Calculated properties

As2 Ga3 In3 N4 (P3m1, #156) was studied in DFT-HSE06, where its calculated band gap equals 0.0 eV.